Calculated properties

F-terminated monoclinic HfO2(001) (7.6 bridging F/nm²), C atom (bonded to H and 2 O) of intact adsorbed HCOOH, areal coverage of 0.95 per square nanometer; r²SCAN+rVV10 (remark: one of several forms of this termination; the surface is metastable, as it has a lower form); bond length C-H: 1.09 Å; shortest bond length C-O: 1.25 Å; longest bond length C-O: 1.27 Å; height above the adsorbate-free surface's top heavy atom: 2.0 Å
bare Ru(0001), C atom (in C7H9Ru; bonded to H, 2 C and Ru; one of 4 alike) of the adsorbed product of the step Ru(EtCp)2 → Ru(EtCp)* + EtCp*, coverage 0.99 per nm²; r²SCAN+rVV10 (remark: the product may have lower forms); bond length C-H: 1.08 Å; shortest bond length C-C: 1.42 Å; longest bond length C-C: 1.43 Å; bond length C-Ru: 2.28 Å; height above the adsorbate-free surface's top heavy atom: 3.7 Å
hydroxylated α-cristobalite SiO2(101) (single silanols, 4.9 OH/nm²), C atom (in a molecule with no bond to the surface; bonded to 2 H, C and P; one of 3 alike) of intact adsorbed PEt3, areal coverage of 0.61 per square nanometer; r²SCAN+rVV10; bond length C-H: 1.09 Å; bond length C-C: 1.53 Å; bond length C-P: 1.84 Å; height above the adsorbate-free surface's top heavy atom: 2.9 Å
clean, distorted cubic TaN(100) surface, C atom (bonded to H, 2 C and Co; one of 4 alike) of intact adsorbed CoCp2, areal coverage of 0.65 per square nanometer; r²SCAN+rVV10 (remark: the thin slab distorts; the surface is metastable, as it has a lower form; partly dissociated, with a bond stretched by over 18%); bond length C-H: 1.08 Å; shortest bond length C-C: 1.41 Å; longest bond length C-C: 1.46 Å; bond length C-Co: 2.33 Å; height above the adsorbate-free surface's top heavy atom: 2.3 Å
bare zinc-blende ZnS(110), C atom (bonded to 3 H and Si; one of 3 alike) of intact adsorbed SiMe3(NMe2), areal coverage of 0.82 per square nanometer; r²SCAN+rVV10; bond length C-H: 1.09 Å; bond length C-Si: 1.86 Å; height above the adsorbate-free surface's top heavy atom: 3.4 Å
GaAs(110) with one OH adsorbed at each top-layer Ga site and one H at each top-layer As site, C atom (in C2H6Al; bonded to 3 H and Al; one of 2 alike) of the adsorbed product of the step O-H* + AlMe3 → O-AlMe2* + CH4, areal coverage of 0.74 per square nanometer; r²SCAN+rVV10 (remark: the surface is metastable, as it has a lower form; the product may have lower forms); bond length C-H: 1.10 Å; bond length C-Al: 1.98 Å; height above the adsorbate-free surface's top heavy atom: 2.0 Å
bare hexagonal La2O3(0001), C atom (bonded to H and 2 C, and to La of the surface) of intact adsorbed hexafluoroacetylacetone (enol), coverage 0.83 per nm²; r²SCAN+rVV10; bond length C-H: 1.08 Å; shortest bond length C-C: 1.36 Å; longest bond length C-C: 1.51 Å; bond length C-La (to the surface): 2.94 Å; height above the adsorbate-free surface's top heavy atom: 2.1 Å
clean Ge(100)-p(2×2) with buckled dimers, C atom (bonded to H and 2 C, and to Ge of the surface) of intact adsorbed RuCp2, areal coverage of 0.78 per square nanometer; r²SCAN+rVV10 (remark: partly dissociated, with a bond stretched by over 18%); bond length C-H: 1.10 Å; bond length C-C: 1.52 Å; bond length C-Ge (to the surface): 1.97 Å; height above the adsorbate-free surface's top heavy atom: 1.5 Å
RuAl(110) (clean surface), C atom (bonded to H and 2 C, and to Al and Ru of the surface; one of 2 alike) of intact adsorbed (benzene)(1,3-cyclohexadiene)ruthenium, areal coverage of 1.00 per square nanometer; r²SCAN+rVV10 (remark: partly dissociated, with a bond stretched by over 18%; at best metastable, as a reacted form is lower); bond length C-H: 1.10 Å; shortest bond length C-C: 1.45 Å; longest bond length C-C: 1.52 Å; bond length C-Al (to the surface): 2.22 Å; bond length C-Ru (to the surface): 2.28 Å; height above the adsorbate-free surface's top heavy atom: 1.9 Å
clean Mo(110), C atom (bonded to H and 2 C, and to 3 Mo of the surface) of intact adsorbed Ru(EtCp)2, areal coverage of 0.89 per square nanometer; r²SCAN+rVV10 (remark: partly dissociated, with a bond stretched by over 18%); bond length C-H: 1.11 Å; shortest bond length C-C: 1.48 Å; longest bond length C-C: 1.55 Å; shortest bond length C-Mo (to the surface): 2.38 Å; longest bond length C-Mo (to the surface): 2.52 Å; height above the adsorbate-free surface's top heavy atom: 1.9 Å